DFT results

compound; symmetry; case; method; remark; result
amorphous InGaZnO4 (cooled at 270 K/ps); -; "Ga atom (bonded to 4 O; 3.61 Å from the defect) at an O vacancy holding two H (charge +2; as one H on metal and a hydroxyl; the missing O was bonded to 2 In and 2 Zn; nearest metals Zn at 1.7 Å, Zn at 1.9 Å, In at 2.9 Å, In at 3.4 Å and Ga at 3.5 Å)"; DFT (r2SCAN); "such values missed their lab check; a learned potential made the glass; includes a lasting rearrangement of the glass"; "⁷¹Ga quadrupole coupling constant (C_Q) -10.9 MHz; EFG tensor asymmetry 0.33"
bare W(110); -; "Hf(NO3)4 adsorbed on a full inhibitor layer of (dimethylamino)trimethylsilane (bound by SiMe3(NMe2) → SiC5H14N* + ½ H2; 2.0 per nm²), 1.48 nm² cell"; transition-state theory on optB88-vdW//r²SCAN+rVV10; "not checked against measurements; the adsorbed precursor is ionized, so this holds only at about one per cell; with estimated vibrations"; "activation energy for molecular desorption from the Arrhenius equation at 250 °C 1.27 eV; log10 of the first-order rate constant for molecular desorption in s⁻¹ at 150 °C 2.5; log10 of the first-order rate constant for molecular desorption in s⁻¹ at 250 °C 5.4; log10 of the first-order rate constant for molecular desorption in s⁻¹ at 350 °C 7.4"
(001)-oriented SrNbO3/P4mm-KNbO3/SrNbO3 heterostructure with SrO-terminated electrodes under short-circuit boundary conditions; -; 17 cation planes thick, ending in NbO2, cubic perovskite SrNbO3 strained to fit the film, abrupt single-domain model, planes counted from the interface that the polarization points away from; r²SCAN+rVV10; not checked against measurements; "layer-resolved out-of-plane cation–anion polar shift (cation layer 7) 0.13 Å; layer-resolved out-of-plane cation–anion polar shift (cation layer 8) 0.07 Å; layer-resolved out-of-plane cation–anion polar shift (cation layer 9) 0.07 Å; layer-resolved out-of-plane cation–anion polar shift (cation layer 10) 0.02 Å; layer-resolved out-of-plane cation–anion polar shift (cation layer 11) -0.01 Å; layer-resolved out-of-plane cation–anion polar shift (cation layer 12) -0.04 Å"
RuAl (ruthenium aluminide); #221; Ag_Ru defect; DFT (PBEsol); not checked against measurements; "formation energy relative to the most stable Ag site in the extreme Ru-rich limit, where a native defect has zero formation energy 0.00 eV; formation energy relative to the most stable Ag site in the extreme Al-rich limit, where a native defect has zero formation energy 0.00 eV; formation energy relative to the most stable Ag site, at the midpoint of the chemical potential range 0.00 eV"
amorphous indium gallium zinc oxide with an atomic ratio of In:Ga:Zn = 1:2:1; -; "O atom (bonded to 3 In and 1 Ga; 2.96 Å from the defect) at interstitial H (charge -1; as H on metal; nearest metals In at 1.8 Å, Ga at 2.2 Å, Ga at 2.7 Å, Zn at 3.1 Å and In at 3.1 Å)"; DFT (r2SCAN); "not checked against measurements; a learned potential made the glass; usually not the lowest form at this charge; without the cell's charged background, about 0.2 eV higher per unit of positive charge; with the core hole its sign may differ"; "initial-state O 1s core-level shift (CLS) from the mean O binding energy in the defect-free film 0.08 eV; initial-state ΔBE(O 1s) vs. the same atom without the defect -0.31 eV"
gas-phase dissociative electron attachment e⁻ + Zr(OtBu)4 → Zr(OtBu)3 + OtBu⁻; -; -; r²SCAN-D4//ωB97X-D3(BJ); not checked against measurements; 0 K thermochemical threshold energy 3.08 eV
gas-phase DEA reaction As(O)H2 + e⁻ → AsH2 + O⁻; -; -; PBE0-D3(BJ)//ωB97X-D3(BJ); not checked against measurements; 0 K thermochemical threshold energy 1.94 eV
the gas-phase dissociative electron attachment e⁻ + i-C3F7 → CF3CCF3 + F⁻; -; parent molecule: heptafluoroisopropyl radical; r²SCAN-D4//ωB97X-D3(BJ); not checked against measurements; 0 K thermochemical threshold energy 1.78 eV
electron-induced loss of a singly charged oxygen cation from gas-phase TeOCl leaving neutral TeCl and 2 free electrons; -; -; r²SCAN-D4//ωB97X-D3(BJ); not checked against measurements; 0 K thermochemical threshold energy 17.55 eV
silicon (110) passivated with hydrogen except at the sites involved; -; reaction Si3H8(g) → Si3H7* + H* (dissociative adsorption) at two bonded surface atoms (bare Si and bare Si), 1.25 nm² supercell; transition-state theory on HSE06-D3(BJ)//r²SCAN+rVV10 with a ωB97M-V cluster correction; r2SCAN+rVV10 missed its lab check on barriers; "lg(r/s⁻¹) per vacant site for reaction from the gas phase at 400 °C and 1 Torr 0.9; lg(r/s⁻¹) per vacant site for reaction from the gas phase at 600 °C and 1 Torr 0.7; lg(r/s⁻¹) per vacant site for reaction from the gas phase at 800 °C and 1 Torr 0.7; lg(r/s⁻¹) per vacant site for reaction from the gas phase at 1000 °C and 1 Torr 0.7; log10 of the rate constant (s⁻¹) for reaction from the adsorbed state at 400 °C 8.1; log10 of the rate constant (s⁻¹) for reaction from the adsorbed state at 600 °C 9.0"
Mo(110), with half a layer of O in threefold hollows (2×1); -; "O atom (bonded to C; O-C 1.15 Å; one of 3 alike) of intact adsorbed W(CO)6, coverage 0.89 per nm²"; PBEsol ΔSCF on r²SCAN+rVV10 geometries; "its lab check passed, but had no case like this; at best metastable, as a reacted form is lower; a charge-transfer final state, so the main line may lie higher"; BE(O 1s) relative to the Fermi edge with single-line experimental calibration 532.43 eV
Ga,Ta-codoped polar orthorhombic ZrO2 (Pca2₁) with 12.5% Ga and 12.5% Ta on the cation sites; -; zero pressure, one Zr24Ga4Ta4O64 SQS; DFT-LDA; not checked against measurements; "B_H 192 GPa; modulus of rigidity (Hill average) 93 GPa"
fifth transition state in the aqueous cleavage of the Si-N bond of Si(NH2)3-NHSi(NH2)3 (a cluster model of silicon nitride) by HF with H3O⁺; -; "3 further explicit waters, etchant at 1 mol/L, its parts already together, associative path; at this point: H transfer"; ωB97M-V/SMD//B3LYP-D4; -; "Wiberg bond order between the central Si and the leaving N 0.62; central Si atomic charge (IAO) 1.77 e; charge of the departing N atom in the intrinsic atomic orbital basis -1.19 e"
4H-silicon carbide; -; B_C-B_C pair, 4H polytype, charge -1, spin 1/2, on the quasi-cubic site of C and the quasi-cubic site of C, about Cs symmetry, nucleus: C with 4 Si at 1.84 to 1.89 Å, 3.1 Å from the atom with the most spin; DD-PBE0 on HSE06 geometries; -; "A_iso(¹³C) 0.92 MHz; anisotropic ¹³C HFC A_aniso (A∥ = A_iso + 2A_aniso) 1.98 MHz; site spin magnetisation (Voronoi-cell integration) 0.018 electrons"
hydroxylated α-cristobalite SiO2(101) (single silanols, 4.9 OH/nm²); -; "C atom (in C6H15HfN2; bonded to 3 H and C; 2.5 Å above the adsorbate-free surface's top heavy atom) of the adsorbed product of the step O-Hf(NEtMe)3* → O-Hf(NEtMe)(NMeCHMe)* + HNEtMe (earlier: Hf(NEtMe)4 binds at O-H and loses NEtMe as HNEtMe), adsorbed at an areal density of 0.61/nm²"; HSE06 ΔSCF on r²SCAN+rVV10 geometries; "not checked against measurements; the product may have lower forms"; C 1s core-level shift vs. C bound to 3 H and another C in gas-phase TEMAH -0.80 eV
Cu (111), bare; -; "reaction HfCpCl3 → HfCl3* + C5H5* (HfCpCl3 = trichloro(cyclopentadienyl)hafnium) at a full inhibitor layer of aniline (bound by aniline → C6H6N* + ½ H2; 5.4 per nm²), 10 Pa gas pressure, 1.48 nm² cell"; transition-state theory on optB88-vdW//r²SCAN+rVV10; "not checked against measurements; a surface atom is drawn up, over an unknown barrier; from a constrained structure, not a true saddle; the final products' energy is unknown; with estimated vibrations"; "log10 of the net rate per site in s⁻¹ at 150 °C, ignoring competing reactions -32.6; log10 of the net rate per site in s⁻¹ at 250 °C, ignoring competing reactions -26.6; log10 of the net rate per site in s⁻¹ at 350 °C, ignoring competing reactions -22.5"